Computed values

At the harmonic transition-state theory on optB88-vdW//rev-vdW-DF2 level, AlHF* → AlF* + H* on Ir(111) (remark: the same calculation in rev-vdW-DF2 missed its lab check on barriers; no saddle was found on the path) shows a log10 of the reverse rate coefficient in s⁻¹ per surface site at 300 °C, for unit coverages of the reacting species of 12.3. At the r2SCAN meta-GGA level, an O atom (bonded to 2 In and 1 Ga; 2.77 Å from the defect) at interstitial H (charge -1; as H on metal; nearest metals Zn at 1.7 Å, In at 1.9 Å, In at 3.0 Å, In at 3.3 Å and Ga at 3.4 Å) in a-In–Ga–Zn–O with cation ratio In:Ga:Zn = 3:1:1 (remark: such values missed their lab check; a learned potential made the glass; usually not the lowest form at this charge) shows a ¹⁷O C_Q of 4.77 MHz and an EFG asymmetry parameter η of 0.27. At the r2SCAN meta-GGA level, a Ga atom (bonded to 4 O; 3.37 Å from the defect) at interstitial H (charge -1; as a hydroxyl; nearest metals Zn at 2.4 Å, In at 2.7 Å, Ga at 2.7 Å, Zn at 2.7 Å and In at 2.8 Å) in a-In–Ga–Zn–O with cation ratio In:Ga:Zn = 1:3:2 (remark: not checked against measurements; a learned potential made the glass; metals trap two of the electrons, and in HSE06 such forms are almost never as stable as charge +1; includes a lasting rearrangement of the glass; without the cell's charged background, about 0.2 eV higher per unit of positive charge; with the core hole its sign may differ) shows a Ga 1s XPS binding energy shift (initial-state approximation) referenced to the mean of all Ga sites in the defect-free film of 0.10 eV and an initial-state contribution to the Ga 1s binding energy shift, referenced to the same atom with no defect present of -0.01 eV. At the harmonic transition-state theory on RPBE//rev-vdW-DF2 level, SiI3CH2CHCH2(a) → SiI2CH2CHCH2(a) + I(a) on NiSi(111)-Ni/Si shows a decadic logarithm of the forward rate coefficient in s⁻¹ at 200 °C of 5.6, a decadic logarithm of the forward rate coefficient in s⁻¹ at 300 °C of 6.9, a decadic logarithm of the forward rate coefficient in s⁻¹ at 400 °C of 7.7, a log10 of the reverse rate coefficient in s⁻¹ per surface site at 300 °C, for unit coverages of the reacting species of -6.3 and a log10 γ at 300 °C, γ = reaction probability per gas-surface collision of -10.0. According to rev-vdW-DF2, free-standing monolayer WSe2 (2H) under 4% biaxial tension (remark: such values missed their lab check) has a valence band edge position relative to vacuum of -5.42 eV. At the r²SCAN+rVV10 with HSE06 band edges level, interstitial O in As2Se3 (space group C2/m) (with the pure elements as reservoirs) (remark: a lower state may be missing; not checked against measurements) shows a ΔH_f (E_F = E_VBM + E_g/2) of -0.61 eV and a favored charge state for the Fermi level at the gap center of 0.00 e. According to transition-state theory on r²SCAN+rVV10, the reaction CH3* + H* → CH4(g) (recombinative desorption) at the two atoms of one dimer (Ge-CH3 and Ge-H) on otherwise H-terminated Si(001)-(2×1) (2.36 nm² cell) (remark: this method missed its lab check on barriers) has a log10 of the rate constant in s⁻¹ at 400 °C of -4.6, a log10 of the rate constant in s⁻¹ at 600 °C of -0.4, a log10 of the rate constant in s⁻¹ at 800 °C of 2.2 and a log10 of the rate constant in s⁻¹ at 1000 °C of 4.0. At the r²SCAN + a Boltzmann size-effect model level, ε1-Cu3Ge (space group Pmmn) ((111) top surface, current along [10-1], single crystal with fully diffuse surfaces, with the a axis shorter than b) (remark: not checked against measurements; its bulk resistivity comes from a calculation that missed its lab check) shows a resistivity at 295 K for a film thickness of 5 nm of 17.4 μΩ-cm, a resistivity at 295 K for a film thickness of 10 nm of 12.8 μΩ-cm and a resistivity at 295 K for a film thickness of 20 nm of 10.3 μΩ-cm. At the r2SCAN meta-GGA level, an H atom (of a hydroxyl; nearest O at 0.975 and 1.82 Å; its O has Ga at 1.93 Å (which has 5 O), In at 2.33 Å (4 O)) at interstitial H (charge -1; as a hydroxyl; nearest metals Ga at 2.5 Å, Ga at 2.6 Å, Zn at 2.6 Å, In at 2.8 Å and Ga at 2.8 Å) in amorphous In-Ga-Zn oxide (In:Ga:Zn = 1:2:1) (remark: such values missed their lab check, which had only other elements; a learned potential made the glass; it may ionize in a larger cell; metals trap two of the electrons, and in HSE06 such forms are almost never as stable as charge +1) shows a ²H C_Q of 0.254 MHz and an EFG asymmetry parameter η of 0.04. According to r²SCAN ΔSCF on r²SCAN+rVV10 geometries, a Si atom (bonded to 3 O and C) of gaseous trimethoxy(methyl)silane (SiMe(OMe)3) (isolated molecule) has a Si 2p3/2 XPS binding energy on the vacuum scale with single-line experimental calibration of 107.31 eV, a Si 2p3/2 chemical shift referenced to the silicon atom bonded to 4 H in the free SiH4 molecule of 0.21 eV, a Si 2p3/2 XPS shift due to initial-state effects, relative to Si with 4 bonded H neighbors in SiH4 vapor of 0.39 eV and a core-hole screening part of the Si 2p3/2 CLS relative to Si coordinated to 4 H in an isolated SiH4 molecule of -0.18 eV. According to optB88-vdW//r²SCAN+rVV10, the reaction O-H* + MoOF4 → O-MoOF3* + HF at a full inhibitor layer of (dimethylamino)trimethylsilane (bound by SiMe3(NMe2) + H* → SiC3H9* + C2H7N; 2.7 per nm²) on amorphous Al2O3 surface with an OH density of 7.2 nm⁻² (1.11 nm² cell) (remark: not checked against measurements; one patch of a glass that a learned potential made; the slab has a lower form) has an apparent barrier (transition state vs. separated reactants) of 0.17 eV, an activation energy from the adsorbed state of 0.90 eV, a TS energy on the inhibited surface relative to that on the uninhibited surface, each at its best site of 1.38 eV, a reaction energy to the adsorbed products, relative to the separated reactants of -0.36 eV and a reaction energy from the separated reactants to the separated products of 0.01 eV. According to rev-vdW-DF2, CH3CH_ad → CH2CH_ad + H_ad on PtSi (011) (Si-terminated, axes b < a < c) (remark: this method missed its lab check) has an intrinsic activation energy of the surface step, from the adsorbed reactant of 0.41 eV. At the B2GP-PLYP-D3(BJ)//ωB97X-D3(BJ) level, the gas-phase electron-impact dissociative ionization e + TaFCl3 → TaCl3⁺ + F + 2e (remark: not checked against measurements) shows a minimum energy thermochemically required for the reaction at 0 K of 13.36 eV. According to r²SCAN+rVV10//rev-vdW-DF2, HfCl2 bound to the Si-terminated (210) face of HfSi (unit cell with b < c < a) (remark: the same calculation in rev-vdW-DF2 missed its lab check) has a formation energy, ΔE_form, using solid Hf, HCl gas and H2 gas as references of -4.31 eV. At the ωB97M-V/SMD//B3LYP-D4 level, the aqueous cleavage of the Si-O bond of Si(OH)2F-OSiH3 (a cluster model of SiO2) by acid hydrolysis with H3O⁺ (2 further explicit waters, etchant at 1 mol/L, associative path) (remark: this method missed its lab check; probably too high, as the hydronium must stay beside the bond) shows an electronic energy of the reactant complex relative to the isolated reactants of -31.5 kJ mol⁻¹, an electronic energy of the first transition state (Si–O bond formation with hydrogen transfer) with respect to the isolated reactants of 18.4 kJ mol⁻¹, an electronic energy of intermediate 1 (adduct) referenced to the infinitely separated reactants of 13.9 kJ mol⁻¹, an electronic energy of the addition intermediate Int2 relative to the separated-reactant asymptote of 1.4 kJ mol⁻¹, a relative electronic energy of TS3 (Si-O scission, separated reactants set to zero) of 7.9 kJ mol⁻¹ and an E_elec(PC) rel. to isolated reactants of -13.1 kJ mol⁻¹. At the r²SCAN+rVV10 level, a full inhibitor layer of pyridine (bound by pyridine → C5H4N* + ½ H2) on Cu(111) (clean surface) (1.48 nm² cell, 4.7 molecules per nm²) (remark: the full layer is unfavourable at 200 °C and 100 Pa) shows an electronic work function (eWF) of 2.27 eV. According to r²SCAN+rVV10, (111)-oriented polar orthorhombic Hf0.5Zr0.5O2 (space group Pca2_1) between short-circuited (0001)-oriented titanium electrodes (6 cation planes thick, ordered alloy, hcp Ti strained to fit the film, abrupt single-domain model, polarization counted from cubic fluorite) (remark: not checked against measurements; the electrode is strained by up to 7.9%; an electrode reconstructed) has a normalized out-of-plane polarization P/P_bulk in the middle of the film of 106 %. At the optB86b-vdW on r²SCAN geometries level, Na migration by the vacancy mechanism in CoSi2 (space group Fm-3m) (on Si's site, paired with a vacancy of Si) (remark: the same calculation in r2SCAN missed its lab check) shows an activation energy of diffusion at a fixed vacancy concentration of 0.74 eV. According to transition-state theory on r²SCAN-D4//PBE0-D3(BJ), the gas-phase reaction Hf(NEt2)4 + H2S → Hf(NEt2)3(SH) + HNEt2 (remark: not checked against measurements; the barrier from the reactants' complex may be much higher) has a log10 of the pseudo-first-order rate constant in s⁻¹ at 100 Pa of co-reactant and 200 °C of 2.0, a log10 of the pseudo-first-order rate constant in s⁻¹ at 100 Pa of co-reactant and 300 °C of 1.9 and a log10 of the pseudo-first-order rate constant in s⁻¹ at 100 Pa of co-reactant and 400 °C of 1.8. According to optB88-vdW//rev-vdW-DF2, the reaction CNH* → CN* + H* on Si-terminated C54-TiSi2(111) (remark: not checked against measurements; the surface itself rearranges) has a reaction energy E_rxn, non-interacting separate adsorbates of 0.00 eV. At the binary-encounter-Bethe (BEB) theory on Hartree-Fock orbitals with an ωB97M-V threshold level, gaseous Rh(iPr-amd)(CO)2 (name: dicarbonyl(N,N'-diisopropylacetamidinato)rhodium) (remark: not checked against measurements; Hartree-Fock's electronic state may differ from DFT's) shows a peak electron-impact total ionization cross section (TICS) of 33.9 Å² and a position of the maximum in the electron ionisation cross-section of 82 eV. According to r²SCAN-D4//ωB97X-D3(BJ), the gas-phase dissociative electron attachment e⁻ + La(iPr-fmd)2 → La(iPr-fmd) + iPr-fmd⁻ (iPr-fmd: N,N'-diisopropylformamidinato) (remark: not checked against measurements; a ground state's spin is unsure) has a minimum energy thermochemically required for the reaction at 0 K of 2.96 eV. According to r2SCAN meta-GGA, polar orthorhombic (Pca21) ZrO2 with Y on 6.25% of the cation sites and F on 3.12% of the anion sites (stress-free, one quasi-random Zr30Y2O62F2 cell, single domain, axis 1 the long one and 3 along the polarization as counted from fluorite) (remark: not checked against measurements) has a stiffness matrix element C44 of 83 GPa, a stiffness matrix element C55 of 79 GPa and a stiffness matrix element C66 of 114 GPa. According to DD-PBE0 + transition-state theory with r²SCAN prefactors, an O vacancy in amorphous Ga-Zn oxide (Ga:Zn = 1:5) (150-atom sample no. 5) (remark: a learned potential made the glass; not checked against measurements) has an activation energy of diffusion for the defect in the +2 charge state, 100–400 °C of 1.49 eV and a log10 D_0 (cm²/s), q = +2, 100–400 °C of -1.4.